Simulation summary

Ca5Ge2Po2 (Cmce), elements: metals
functional: r2SCAN meta-GGA
energy of the cheapest swap of two unlike atoms: 2.13 eV

ZrCo4Sn (F-43m), elements: metals
functional: r2SCAN meta-GGA
energy of the cheapest swap of two unlike atoms: 1.14 eV

TbCrSi (P4/nmm), elements: metals
functional: r2SCAN meta-GGA
energy of the cheapest swap of two unlike atoms: 2.98 eV

NaGaTe2 (I4/mcm), elements: metals
functional: r2SCAN meta-GGA
energy of the cheapest swap of two unlike atoms: 2.20 eV